## m-ZrO₂ (1̄11) slab in vacuum (P21/c, 6 cation layers), bare, doped with 1 Sr for Zr and 1 O vacancy per 44 Å² cell, dopants in the second cation layer
LDA on r2SCAN+rVV10 geometries results
remark: the same calculation in r2SCAN+rVV10 missed its lab check; includes a move of the O vacancy to the surface
segregation energy relative to the film midplane, with E_seg < 0 meaning segregation is favourable: -0.959 eV per Sr

## slab model of the orthorhombic Pca21 Hf₀.₅Zr₀.₅O₂ (010) surface (free-standing, 6 cation layers), polar axis c, Hf and Zr in alternate planes, 2×1 cell, bare, doped with 1 Sr for Hf and 1 O vacancy per 53 Å² cell, dopants in the outermost cation layer
one-shot HSE06 on r2SCAN+rVV10 orbitals and geometries results
remark: the same calculation in r2SCAN+rVV10 missed its lab check; includes a lasting rearrangement of the host with the dopants in the middle; includes a rearrangement of a face with the dopants in the middle
segregation energy relative to the film midplane, with E_seg < 0 meaning segregation is favourable: -1.092 eV per Sr